Computed values

Compound, Functional, Remark, "ΔE_seg (reference: most stable solute site in bulk Cu, negative = segregation favored) [eV]"
diffusion of Hf along the fcc Cu Σ5 (310)[001] symmetric tilt GB, RPBE, the same calculation in r2SCAN missed its lab check, -1.25